Within HSE06 ΔSCF on r2SCAN+rVV10 geometries, an F atom (bonded to Si of the surface) of reacted F2 (split into FHO (with OH from the slab, with no bond to the surface) and F (on Si)) on (0001) face of low quartz (α-SiO₂), terminated by geminal silanols at 9.7 per nm² (coverage 0.70 per nm²) (remark: not checked against measurements; other products may be lower) is found to have a core-level F 1s binding-energy shift (relative to F bonded to F in gaseous F2) of -4.17 eV.